Formula, Symmetry, Method, Remark, Energy of mixing from Fe and Mn in the Fm-3m structure [meV/atom]
MnFe, #123, LAK, doubtful, -30.12